Calculations on a Sn(101) contact on YSF(0001) with r²SCAN+rVV10 with HSE06 band edges (remark: this method failed a lab check: a barrier's change between two metals on one substrate) yield an n-type SBH of 0.592 eV and a p-type SBH of 2.94 eV.

Calculations on MnIr(112) on Lu2WO6(001) with r²SCAN+rVV10 (remark: this method failed a lab check: work of separation) yield a work of separation of 2.04 J/m².

With HSE06 + spin-orbit coupling, we obtain for the AlxGa1−xSb (x = 0.875)/InAs1−xSbx (x = 0.125) heterojunction on AlSb(001) an electron barrier from the first layer into the second layer of -1.42 eV, a hole barrier from the first layer into the second layer of 0.0608 eV, a theoretical band gap Eg of the first layer of 1.46 eV and a theoretical band gap Eg of the second layer of 0.102 eV.

With r²SCAN+rVV10, we obtain for I-4 Cu2ZnGeTe4(001) on F-43m BN(100) a work of separation of 1.20 J/m², a shortest nearest-neighbour distance across the interface of 1.92 angstrom and an interfacial dipole energy of 0.208 eV.